Task: estimate the r2SCAN on r2SCAN+rVV10 geometries result for a C atom (in C2H5Zn; bonded to 2 H, C and Zn) of the adsorbed product of the step O-SiMe3* + ZnEt2 → O-ZnEt* + SiMe3Et (earlier: SiMe3(NMe2) binds at O-H and loses NMe2 as HNMe2) on (101)-oriented α-cristobalite SiO2 with a single-silanol surface concentration of 4.9 × 10¹⁴ cm⁻² (adsorbate coverage of 0.61 per nm²) (remark: the product may have lower forms).
Answer: ground-state Bader charge of C -0.20 e, net Bader charge of the core-ionized carbon atom, core-hole charge included -1.12 e and ΔN_Bader of the adsorbate (core-hole state minus ground state, overestimates charge transfer) 0.16